Computed values

Within LDA, ZrPdNiGe in F-43m (remark: doubtful: it includes the strain energy of another functional's geometry) is found to have a formation energy of -0.6 eV per atom.
Within GGA-PBEsol, LiGaSeS in I2_12_12_1, no. 24 is found to have a hole mass (harmonic mean over directions) of 0.513 m_e, a shear modulus (Hill average) of 19.53 GPa, a Young's modulus (Hill average) of 50.80 GPa, a highest zone-centre vibration of the computed cell of 371.9 cm⁻¹, an energy of mixing from LiGaS2 and LiGaSe2 in the I-42d structure of 3.858 meV/atom and a Poisson's ratio (Hill average) of 0.300.
Within rVV10, KSnFI2 in P21/m (+1.5% biaxial strain in the (001) plane) is found to have a volume of 32 Å³ per atom.
Within r²SCAN, Rb4Au2HCl in P2/m is found to have a formation energy of -0.7 eV per atom.
Within r²SCAN+SOC, Y2CuAgSn intermetallic in Amm2, no. 38 (at 4 GPa) is found to have a volume of 21 Å³ per atom.
Within MACE-MPA-0 (machine-learned potential), gallium aluminum nitride (GaAl2N3) in Immm, no. 71 (-1.5% biaxial strain in the (010) plane) is found to have an energy relative to the unstrained cell of 4.506 meV/atom and a mean in-plane stress, positive in tension of -5.686 GPa.
AlGa3SbAs3 in Pm, no. 6 was studied in r²SCAN, where its density equals 4.991 g/cm³, its mean distance to the nearest neighbour equals 2.477 Å, its lattice constant a equals 6.724 Å, its lattice constant b equals 4.083 Å, its lattice constant c equals 7.062 Å and its β of the conventional cell equals 90.01 °.
InAl3N4 in Pm (on the lattice of GaAl3N4) was studied in GGA-PBEsol, where its calculated smallest direct gap equals 2.447 eV.
Within r²SCAN+rVV10, ordered Hf0.5Zr0.5Au4 in P4/m, no. 83 is found to have a volume of 18 Å³ per atom.
Within LDA, zinc indium selenide (ZnIn2Se4) in P-42m, no. 111 is found to have a formation energy of -0.6 eV per atom.
nickel indium germanide (Ni3In2Ge) in P6/mmm, no. 191 (-1.6% biaxial strain in the (11-20) plane) was studied in PET-MAD-S 1.6 (machine-learned potential), where its volume equals 16 Å³ per atom.
Within GGA-PBEsol, magnesium cadmium mercury telluride (MgCdHgTe3) in Imm2, no. 44 is found to have a lowest optical phonon at the zone centre (negative if imaginary) of 25.90 cm⁻¹.
Within mBEEF, ordered ScP0.25Sb0.75 in Cmmm, no. 65 is found to have a volume of 24 Å³ per atom.
Within GGA-PBEsol, Cu2HgSiSeS2Te in Cm, no. 8 (-1.5% uniaxial strain along [100], other dimensions held) is found to have a lowest optical phonon at the zone centre (negative if imaginary) of 23.23 cm⁻¹.
Within r²SCAN+rVV10, MnSn intermetallic in P6/mmm, no. 191 is found to have a magnetic moment of 1.3 μB per atom.
Within HSE06+D3(BJ), hafnium selenide (Hf3Se2) in I4/mmm, no. 139 is found to have a bulk modulus of 101 GPa.